First-principles data

With r²SCAN, we obtain for Y7Pd3 (P63mc) an Y 4d PDOS per atom integrated over occupied states of 2.0, an yttrium 4d band centre (filled states only, Fermi level at zero) of -1.51 eV, a Pd 4d PDOS per atom integrated over occupied states of 9.3 and a palladium 4d band centre (filled states only, Fermi level at zero) of -3.66 eV.
With r²SCAN, we obtain for monoclinic O₇P₂RbY (P2₁/c) a d_NN(P–O) of 1.50 Å, a d_NN(Y–O) of 2.20 Å and a d_NN(Rb–O) of 2.94 Å.
With r2SCAN shifted to the HSE06 gap, we obtain for RbLiS (P4/nmm) an ordinary index n_o at 589 nm (E ⊥ c) of 1.97 and an index of refraction for c-polarized light (589 nm) of 1.98.
With r²SCAN, we obtain for cubic Ni₉S₈ (Fm3̄m) a modulus of elasticity in shear of 39.4 GPa, a Young's modulus E of 105 GPa, a Poisson's ratio (μ) of 0.33, a crystallographic density D_x of 5.20 g/cm3, a bulk modulus (K) of 103 GPa and a universal anisotropy of 0.02. As measured, Ni9S8 (godlevskite, C222) has a density of 5.273 g/cm³ (calculated from X-ray cell).
Calculations on tetragonal La₅Ni₂Si (I4/mcm) with r²SCAN yield an avg. Bader charge (La) of 0.97 e, an avg. Bader charge (Ni) of -1.45 e and an avg. Bader charge (Si) of -1.94 e.
Calculations on hexagonal As₄FO₆Rb (P6/mmm) with HSE06 yield a calculated smallest valence-to-conduction band separation at the same k-point of 4.83 eV and a calculated band gap with SOC of 4.66 eV.
Calculations on ZrTiO4 (Cmmm) with r²SCAN yield a magnitude of e²qQ/h at the Ti site of 23.9 MHz and a highest Ti NQR frequency of 5.11 MHz.
Calculations on TlBa2Nb3O10 (P4/mmm) with r2SCAN shifted to the HSE06 gap yield a direct absorption onset at α = 1 μm⁻¹ of 3.81 eV, a calculated absorption onset relative to the band gap of 0.99 eV, a direct absorption onset at α = 10 μm⁻¹ of 4.88 eV, a 589 nm absorption coefficient due to k-conserving transitions of 0.00 per μm and an ideal solar cell efficiency for a 0.5 μm thick absorber with direct absorption only of 0.2 %.